Computed values

## Fe2Co [Fmmm], +0.75% biaxial strain in the (010) plane
PBEsol results
lattice parameter along the a axis: 2.810 Å
lattice parameter b: 3.945 Å
unit-cell edge length c: 11.96 Å
mass per unit volume: 8.547 g cm⁻³
mean nearest-neighbour (NN) spacing: 2.422 Å
shortest Co–neighbor distance in the first coordination shell: 2.422 Å

## CaZn5 [P6/mmm]
PBE results
lattice parameter along the a axis: 5.409 Å
unit-cell edge length c: 4.229 Å
mass per unit volume: 5.687 g cm⁻³
mean nearest-neighbour (NN) spacing: 2.711 Å
measured: a = 5.371 Å (D2d)

## BaSrTi2O6 [Amm2]
PBE results
lattice parameter along the a axis: 3.958 Å
lattice parameter b: 7.919 Å
unit-cell edge length c: 8.254 Å
mass per unit volume: 5.349 g cm⁻³
mean nearest-neighbour (NN) spacing: 2.074 Å
shortest Ba–neighbor distance in the first coordination shell: 2.774 Å

## NbNiSi (niobium nickel silicide) [F-43m, #216]
LDA results
lattice parameter along the a axis: 5.568 Å
mass per unit volume: 6.914 g cm⁻³
mean nearest-neighbour (NN) spacing: 2.411 Å
shortest Si–neighbor distance in the first coordination shell: 2.411 Å
maximum distance from Si to its first-shell neighbors: 2.411 Å

## Co-Fe-Al compound Co2FeAl [Cmcm, #63]
PBEsol results
lattice parameter along the a axis: 5.600 Å
lattice parameter b: 11.28 Å
unit-cell edge length c: 5.643 Å
mass per unit volume: 7.478 g cm⁻³
mean nearest-neighbour (NN) spacing: 2.419 Å
minimum Co–neighbor distance d_min: 2.411 Å

## Zn2PCl [P3m1, #156]
PBE+D3(BJ) results
lattice parameter along the a axis: 3.951 Å
unit-cell edge length c: 6.511 Å
mass per unit volume: 3.721 g cm⁻³
mean nearest-neighbour (NN) spacing: 2.335 Å
shortest P–neighbor distance in the first coordination shell: 2.250 Å
maximum distance from P to its first-shell neighbors: 2.289 Å

## 2H-NbLiS2, at 8 GPa
PBE results
lattice parameter along the a axis: 3.296 Å
unit-cell edge length c: 12.44 Å
mass per unit volume: 4.653 g cm⁻³
mean nearest-neighbour (NN) spacing: 2.451 Å
shortest Nb–neighbor distance in the first coordination shell: 2.469 Å
maximum distance from Nb to its first-shell neighbors: 2.469 Å
measured: NbLiS2 (P63/mmc) at ambient pressure: a = 3.331, c = 12.9 Å

## In3SbBi2 [P3m1, #156]
PBEsol results
lattice parameter along the a axis: 4.688 Å
unit-cell edge length c: 11.49 Å
mass per unit volume: 6.713 g cm⁻³
mean nearest-neighbour (NN) spacing: 2.857 Å

## EuTe (europium telluride) [Fm-3m, #225], -1% uniaxial strain along [111]
PBEsol results
lattice parameter along the a axis: 6.366 Å
mass per unit volume: 7.199 g cm⁻³
mean nearest-neighbour (NN) spacing: 3.183 Å
shortest Eu–neighbor distance in the first coordination shell: 3.183 Å
maximum distance from Eu to its first-shell neighbors: 3.183 Å
mean ε_trans: 0.329 %
measured: unstrained EuTe (Fm-3m): a = 6.598 Å (298.15 K), density = 6.48 g/cm³

## SnBi2Sb2Te7 [P3m1], +2.4% biaxial strain in the (0001) plane
rev-vdW-DF2 results
lattice parameter along the a axis: 4.500 Å
unit-cell edge length c: 23.33 Å
mass per unit volume: 6.793 g cm⁻³
mean nearest-neighbour (NN) spacing: 3.122 Å
shortest Bi–neighbor distance in the first coordination shell: 3.105 Å
maximum distance from Bi to its first-shell neighbors: 3.289 Å

## PbSrZr2O6 [P4/mmm], at 12 GPa
PBE results
lattice parameter along the a axis: 4.085 Å
unit-cell edge length c: 8.176 Å
mass per unit volume: 6.977 g cm⁻³
mean nearest-neighbour (NN) spacing: 2.207 Å
shortest Zr–neighbor distance in the first coordination shell: 2.036 Å
maximum distance from Zr to its first-shell neighbors: 2.052 Å

## TiRuAs (titanium ruthenium arsenide) [P-62m, #189], at 2 GPa
PBEsol results
lattice parameter along the a axis: 6.365 Å
unit-cell edge length c: 3.732 Å
mass per unit volume: 8.518 g cm⁻³
mean nearest-neighbour (NN) spacing: 2.512 Å
⟨d⟩ from the As site to its 9 NNs: 2.567 Å